First-principles data

We ran PBEsol on the band of the O-H stretch of hydrogen-bonded OH bonded to Si (the higher in wavenumber of 2 such; one mode per cell) at the reacting site before the step O-H* + SiMe2(NMe2)2 → O-SiMe(NMe2)2* + CH4 on amorphous SiO2 with 4.1 OH per nm² (1.5 nm² cell) (remark: such values missed their lab check in r2SCAN+rVV10; one small patch, and a learned potential made the glass) and found that its harmonic wavenumber is 3364 cm-1.